{"compound": "monoclinic Ba3Fe2Ta6O21", "space_group": "C2/c", "method": "HSE06", "computed E_g^dir [eV]": 3.88, "computed fundamental gap including spin–orbit effects [eV]": 3.71}